First-principles data

With rev-vdW-DF2, we obtain for Ru(PhEt)(chd) adsorbed on Ru(10-11) (PhEt: ethylbenzene, chd: 1,3-cyclohexadiene) a change in zero-point energy upon adsorption of -0.08 eV, a net charge of the adsorbed species by Bader analysis of -0.12 e, a change in work function due to adsorption of one adsorbate per 1.59 nm² of -1.17 eV and a top harmonic vibrational frequency of the adsorbed species of 3086 1/cm. With rev-vdW-DF2, we obtain for PF3 on the (111) surface of iridium a change in zero-point energy upon adsorption of 0.06 eV, a net charge of the adsorbed species by Bader analysis of 0.15 e, a change in work function due to adsorption of one adsorbate per 1.03 nm² of -0.09 eV and a top harmonic vibrational frequency of the adsorbed species of 846 1/cm. Calculations on SiBr(CH3)3 on the (110) surface of molybdenum with rev-vdW-DF2 yield a change in zero-point energy upon adsorption of -0.01 eV, a net charge of the adsorbed species by Bader analysis of -0.05 e, a change in work function due to adsorption of one adsorbate per 1.12 nm² of -1.33 eV and a top harmonic vibrational frequency of the adsorbed species of 3033 1/cm. With rev-vdW-DF2, we obtain for Ir(EtCp)(cod) adsorbed on Si-terminated IrSi(011) (axes b < a < c) (cod: 1,5-cyclooctadiene) a change in zero-point energy upon adsorption of 0.02 eV, a net charge of the adsorbed species by Bader analysis of 0.33 e, a change in work function due to adsorption of one adsorbate per 1.57 nm² of -1.60 eV and a top harmonic vibrational frequency of the adsorbed species of 3147 1/cm. Calculations on SiI3OH adsorbed on Si-terminated hexagonal MoSi2(10-11) with rev-vdW-DF2 yield a change in zero-point energy upon adsorption of 0.01 eV, a net charge of the adsorbed species by Bader analysis of 0.02 e, a change in work function due to adsorption of one adsorbate per 1.07 nm² of -0.12 eV and a top harmonic vibrational frequency of the adsorbed species of 3329 1/cm. Calculations on SiCl3CH2CHCH2* on Si-terminated NiSi2(111) with rev-vdW-DF2 yield a change in zero-point energy upon adsorption of 0.03 eV, a net charge of the adsorbed species by Bader analysis of -1.17 e, a change in work function due to adsorption of one adsorbate per 1.15 nm² of -0.03 eV and a top harmonic vibrational frequency of the adsorbed species of 2961 1/cm.